Calculated properties

Within r2SCAN+rVV10, a surface Ru atom (bonded to 6 O; 1.1 Å below the surface's top heavy atom; one of 6 alike) of clean RuO₂(110) is found to have a shortest Ru-O bond distance of 1.91 angstrom and a d_max(Ru–O) of 2.04 angstrom.